DFT results

crystal  symmetry  case  functional  remark  result
α-quartz O2Si  -  silicon-site carbon, charge 0, C2 symmetry, local vibrational mode: the 4th highest of 6, in a phonon gap  r2SCAN meta-GGA  its lab check passed, but had no case like this  harmonic frequency ω 950 cm-1; harmonic LVM frequency (defect carbon as ¹³C instead of ¹²C) 936 cm-1
amorphous 1:3:6 indium-gallium-zinc oxide  -  Zn atom (neighbours O at 1.90, 1.92 and 1.96 Å; H at 1.89 Å; nearest metal Ga at 2.95 Å; 1.89 Å from the defect) at an O vacancy holding one H (charge 0; as H on metal; the missing O was bonded to 2 In, 1 Ga and 1 Zn; nearest metals In at 1.9 Å, Zn at 2.0 Å, Ga at 2.6 Å, In at 2.6 Å and Zn at 3.0 Å)  LAK on r2SCAN geometries  not checked against measurements; a learned potential made the glass; the isotropic part lacks core polarization; this form is never the stable one in HSE06  isotropic ⁶⁷Zn hyperfine coupling constant 9.7 MHz; principal ⁶⁷Zn hyperfine coupling constant of smallest magnitude 8.5 MHz; intermediate-magnitude ⁶⁷Zn A-tensor principal component 9.1 MHz; principal ⁶⁷Zn hyperfine coupling constant of largest magnitude 11.4 MHz
amorphous InGaZnO4 of low density (5.53 g/cm³)  -  O atom (bonded to 2 In and 1 Zn; to 3 In without the defect; 1.62 Å from the defect) at an O vacancy (charge +2; the missing O was bonded to 1 In, 1 Ga and 1 Zn; nearest metals Zn at 2.4 Å, In at 2.5 Å, Ga at 2.7 Å, Zn at 3.0 Å and In at 3.2 Å)  r2SCAN meta-GGA  not checked against measurements; a learned potential made the glass; without the cell's charged background, about 0.2 eV higher per unit of positive charge; with the core hole its sign may differ  O 1s XPS binding energy shift (initial-state approximation) referenced to the mean of all O sites in the defect-free film 0.10 eV; O 1s binding energy shift in the initial-state approximation, relative to the same atom without the defect 0.17 eV
O interstitial in amorphous In-Ga-O (In:Ga = 1:2)  -  EF = E_CBM, μ_O = ½E(O2), peroxide site, bond lengths at q = 0: O(1)–Ga 1.83 Å, O(1)–In 2.26 Å, O(2)–In 2.14 and 2.45 Å  HISS  a learned potential made the glass; not checked against measurements, and a related check on crystals missed; one site in one model  formation energy in charge state 0 0.86 eV
AlNi  Pm-3m, cubic  substitutional Ti on the Ni sublattice at an anti-phase boundary on (110), R = 1/2[1-11], after in-plane sliding away from the ideal structure  PBEsol on r2SCAN geometries  not checked against measurements; this method finds another magnetic state  E_seg at the site nearest the fault plane, negative for binding -0.573 eV
amorphous InGaO_x (In/Ga = 1/1)  -  O atom (bonded to 1 In and 2 Ga at 1.85 to 2.19 Å), sample 1, generated by quenching, no defect introduced  HSE06 on r2SCAN geometries  such values missed their lab check; a learned potential made the glass  ¹⁷O C_Q 6.19 MHz
an isolated pair of neutral Be and S atoms  -  lowest electronic state found, relative to the separate atoms  scalar-relativistic MP2  not checked against measurements; less sure, as one determinant describes the pair poorly  V(r = 0.07 Å) 8350.9 eV
Zn in place of one Mo atom 3.1 Å below the Si-terminated tetragonal MoSi2(112) surface  -  -  rev-vdW-DF2  this method missed its lab check on pure metals  substitutional energy of Zn at the Mo site (μ_Zn and μ_Mo from the pure solids) 2.90 eV; impurity segregation energy, E(this site) − E(same site type 5.0 Å deep) -0.43 eV
amorphous 1:3:2 indium-gallium-zinc oxide  -  Zn atom (bonded to 4 O at 1.94 to 2.05 Å), sample 4, generated by quenching, no defect introduced  r2SCAN with semicore states  such values missed their lab check; a learned potential made the glass; the sign means little, as η is near 1  QCC C_Q for Zn-67 7.8 MHz
SiH3SiHSiH3* on the Ni-terminated δ-Ni2Si(100) surface (axes b < a < c)  -  -  rev-vdW-DF2  a bond is so stretched that an adsorbate may be little more than its pieces; some starts fell apart, so it may be short-lived  q_Bader(ads) 0.39 e; ΔΦ_ads at an area of 1.05 nm² per adsorbate -0.08 eV; highest harmonic vibrational frequency of the adsorbate 2132 cm-1
additional molybdenum atom in the amorphous Al2O3 matrix  -  Fermi level at the middle of the band gap  r2SCAN meta-GGA  not checked against measurements; a learned potential made the glass; a higher charge may be more stable  thermodynamically stable charge state 3 e
bare W(110)  -  reaction AlEt3 → AlEt2* + Et* (AlEt3 = triethylaluminium) at a full inhibitor layer of (dimethylamino)trimethylsilane (bound by SiMe3(NMe2) → SiC5H14N* + ½ H2; 2.0 per nm²), less one molecule per cell,, 1.48 nm² cell, gas at 10 Pa  transition-state theory on optB88-vdW//r2SCAN+rVV10  not checked against measurements; with estimated vibrations  Arrhenius activation energy for reaction from the adsorbed state (250 °C) 0.29 eV; log10 of the rate constant from the adsorbed state in s⁻¹ at 250 °C 10.3; log10(k_rev/s⁻¹) at 250 °C 10.4; log₁₀ of the forward reaction rate per surface site (s⁻¹) at 250 °C, back reaction ignored 4.3
ABC-type thermal ALD of Rh on Rh(111) (A = CpRh(η4-butadiene), B = O2, C = H2)  -  doses: 10 Pa for 2 s then 100 Pa for 10 s then 100 Pa for 10 s, with 5 s purges  a mean-field microkinetic model on rev-vdW-DF2 (worse than guessing on published processes)  this model missed its lab check; the precursor already loosens a ligand as it lands; the model has no sink for the precursor's carbon, so any that stays limits growth; self-limited growth; not yet steady  net growth per cycle of rhodium at a deposition temperature of 100 °C 0.33 atoms/nm²
c-In2O3  -  fluorine–germanium defect pair (F(i)–Ge(In)), charge 0, on the In site with 6 O at 2.18 Å, atom: O with 1 Ge at 1.94 Å and 3 In at 2.18 to 2.29 Å, 1.9 Å from the defect  r2SCAN ΔSCF  such values missed their lab check  O 1s BE shift vs. pristine crystal 0.39 eV; initial-state term of ΔEB(O 1s) (defective minus perfect crystal) 0.37 eV; final-state relaxation contribution to the O 1s BE shift from the perfect-lattice value 0.02 eV
NH3* + O* → NH2* + OH* step on the (100) surface of TiN with mixed N/Ti termination  -  -  harmonic transition-state theory on optB88-vdW//rev-vdW-DF2  the same calculation in rev-vdW-DF2 missed its lab check on barriers; a lower minimum lies just before the saddle; no saddle was found on the path  log10 k_fwd (s⁻¹ per site, unit coverages) at 200 °C 11.9; log10 k_fwd (s⁻¹ per site, unit coverages) at 300 °C 12.2; log10 k_fwd (s⁻¹ per site, unit coverages) at 400 °C 12.3
beta-N4Si3  -  oxygen–magnesium defect pair (O(N)–Mg(Si)), charge +1, spin 1, on the N site with 3 Si at a mean 1.74 Å, about C1 symmetry, nucleus: Mg with 3 N at 1.90 to 2.01 Å and 1 O at 1.94 Å, part of the defect, 1.97 Å from the atom with the most spin  DD-PBE0 on HSE06 geometries  -  ²⁵Mg nuclear quadrupole coupling constant -10.5 MHz; integrated spin magnetization in the atom's Voronoi volume -0.001 electrons